Simulation summary

europium hydride chloride (EuHCl) (space group P4/nmm); DFT-PBEsol; energy to lift an f electron into the empty bands, in the Hubbard-I limit 2.3 eV
RbEuAs₂O₇ (space group R3); DFT-PBEsol; energy to lift an f electron into the empty bands, in the Hubbard-I limit 8.4 eV
GdPt₂Cd₅ (space group Immm); DFT-PBEsol; energy to lift an f electron into the empty bands, in the Hubbard-I limit 8.2 eV
Sm₂Mg₃Os (space group P4/mmm); DFT-PBEsol; energy to lift an f electron into the empty bands, in the Hubbard-I limit 5.1 eV